Calculations on a ScYN2(110) slab (space group P4/mmm) (4.7 Å thick film) with PBE yield an ionization energy of 2.8 eV.
Calculations on Co2CaO4 (space group Cmcm) with LDA yield a volume of 9 Å³ per atom.